Q: What does HSE06 give for In7AlAs8 [Pmm2]?
A: The theoretical band gap is 0.67 eV.

Q: What does PBEsol give for Ge5Si3 [P3m1] (at 6 GPa) (remark: doubtful: the gap is so narrow that the bands may be crossed or inverted)?
A: The theoretical band gap is 0.03 eV.